Simulation summary

the first intermediate in the aqueous cleavage of the Si-O bond of SiF3-OSi(OSiH3)3 (a cluster model of SiO2) by H3PO4, 3 further explicit waters, etchant at 1 mol/L, associative path; at this point: adduct by B3LYP-D4/C-PCM -> length of the Si–O bond to the leaving group 1.665 Å
Zn-substituted GaN (P63mc, Ga-site dopant fraction 6.25%, dopant concentration 2.7×10²¹ cm⁻³), periodic array of neutral dopants, at the undoped r2SCAN lattice, no spin-orbit coupling by LAK on r2SCAN geometries (remark: the same calculation in HSE06 missed its lab check) -> calculated energy gap change due to doping, between the band edges of host character -0.154 eV
otherwise clean (2×1)-Si(001) with a lone C atom right below the active site, reaction PH2* → PH* + H* (decomposition of an adsorbed fragment; the group's H moves to a surface Si atom that is three or more bonds from its site, and its P atom bonds to a surface Si atom that is two bonds from its site) at the two atoms of one dimer (Si-PH2 and Si-H), 2.36 nm² cell by transition-state theory on HSE06-D3(BJ)//r2SCAN+rVV10 (remark: r2SCAN+rVV10 missed its lab check on barriers) -> log10 k (s⁻¹) for barrier crossing starting from an intermediate, 400 °C 7.0, log10 k (s⁻¹) for barrier crossing starting from an intermediate, 600 °C 8.4, log10 k (s⁻¹) for barrier crossing starting from an intermediate, 800 °C 9.2, log10 k (s⁻¹) for barrier crossing starting from an intermediate, 1000 °C 9.8
the bcc W(110) / 4 atomic planes of bcc Ta(110) / fcc Cu(111) junction, listed from the bottom up, matched at 7:7:9 surface cells, strained by up to 3.8%, each crystal's close-packed rows turned from the last one's by 0° then 6° by PBEsol + SOC + Landauer transport (remark: the same calculation in r2SCAN missed its lab check on sharp joins of pure metals; an idealized interface) -> AR 3.78 fΩ m², average electron reflection coefficient, incident from the bottom W 72.3 %, average electron reflection coefficient, incident from the top Cu 81.7 %, area-normalized Landauer conductance 0.2039 ×10¹⁵ S/m²
clean Ru(0001) surface, reaction Hf(NMe2)4 → C8H23HfN4* + H* (by C-H scission; Hf(NMe2)4 = tetrakis(dimethylamido)hafnium) at a full inhibitor layer of iodoethane (bound by EtI → C2H4* + I* + ½ H2; 2.5 per nm²), 1.57 nm² cell by rev-vdW-DF2//r2SCAN+rVV10 (remark: not checked against measurements) -> ETS relative to the separated reactants 0.02 eV, Ea from the adsorbed state 0.83 eV, ETS(inhibited) − ETS(uninhibited), each at its best site 2.85 eV, reaction energy to the adsorbed products, relative to the separated reactants -0.20 eV
atomic H adsorbed on bare β-Mo2N(001), coverage 0.69 per nm² by RPBE (remark: the surface is metastable, as it has a lower form) -> shortest adsorbate–surface H–Mo distance 2.11 Å
amorphous SiO2 with 4.1 OH per nm², C atom (in a molecule with no bond to the surface; bonded to H, 2 C and Ru; one of 5 alike) of intact adsorbed RuCpEt(CO)2, coverage 0.69 per nm² by r2SCAN ΔSCF on r2SCAN+rVV10 geometries (remark: its lab check passed, but had no case like this; one small patch, and a learned potential made the glass; the surface is metastable, as it has a lower form) -> C 1s core ionization energy (relative to the vacuum level of the surface with no adsorbate, calibrated using one experimental peak) 290.21 eV
a-InGaZnO4 obtained at a quenching rate of 270 K ps⁻¹, In atom (neighbours O at 2.11, 2.13, 2.16, 2.17, 2.30 and 2.35 Å; nearest metal Zn at 3.06 Å; 4.73 Å from the defect) at an O vacancy holding one H (charge 0; as H on metal; the missing O was bonded to 2 In and 1 Ga; nearest metals Ga at 1.7 Å, In at 2.3 Å, In at 3.3 Å, Ga at 3.5 Å and Zn at 3.7 Å) by LAK on r2SCAN geometries (remark: not checked against measurements; a learned potential made the glass; the isotropic part lacks core polarization; this form is never the stable one in HSE06) -> isotropic hyperfine constant A_iso of ¹¹⁵In 62.3 MHz, smallest-magnitude principal value of the ¹¹⁵In hyperfine tensor 60.1 MHz, principal hyperfine parameter Aii of ¹¹⁵In (second largest in magnitude) 60.2 MHz, largest-magnitude eigenvalue of the In-115 hyperfine matrix 66.8 MHz